DFT results

We ran PBE+U on MgCrBO₄ (space group Ccc2) and found that its lattice constant a is 8.456 Å, its lattice constant b is 14.42 Å and its lattice constant c is 5.078 Å.

We ran PBEsol on Cu₂InScO₄ (space group P3̄m1) (remark: doubtful) and found that its hole mass (harmonic mean over directions) is 1.863 m_e.